With r2SCAN+rVV10, we obtain for K2 Np1 Pu1 S4 in #10 a nearest neighbours (Np–S) of 2.82 Å, a nearest neighbours (Pu–S) of 2.82 Å and a nearest neighbours (K–S) of 3.19 Å.